Simulation summary

rev-vdW-DF2 gives adsorbed CH3CH2OH on Ru(0001) a smallest bond length between O of the adsorbate and Ru of the surface of 2.27 Å, a maximum C-H bond length within the adsorbate of 1.11 Å, a C–C bond distance in the adsorbate of 1.51 Å, a C–O bond length in the adsorbate of 1.46 Å and an O–H bond length in the adsorbate of 0.98 Å.